Task: estimate the r2SCAN meta-GGA result for Ti at the Ta-terminated Cu(111)/B1-TaN(111) coincidence interface (one solute atom per 0.72 nm², matched at 13:9 surface cells, rotated by 13.9°, TaN strained by -2.3% and -2.3%) (remark: not checked against measurements; an idealized interface, with no sites tried inside the TaN; the partner has distorted).
Answer: segregation energy from a substitutional site in bulk Cu (negative if bound) (most stable site) -0.44 eV

Task: estimate the r2SCAN meta-GGA result for Ni at the fcc Cu Σ27(115)[11̄0] symmetric tilt grain boundary (substituting on the most compressed Cu site, one solute atom per 1.00 nm²) (remark: this method missed its lab check).
Answer: segregation energy from a substitutional site in bulk Cu (negative if bound) -0.03 eV